We ran r2SCAN on the Σ3 (112)[1-10] symmetric tilt GB of CsCl-prototype IrAl (uniaxial strain normal to the GB at 0 K (transverse lattice clamped), 40-site supercell, 4.2 Å minimum lateral extent, 12 Å between boundaries, 450 eV cutoff, strain measured from the clean bicrystal) and found that its d_Ir–Ir, most-stretched bond, at 0% strain is 2.73 Å and its largest inscribed sphere radius at 0% strain, with atoms treated as points is 1.9 Å.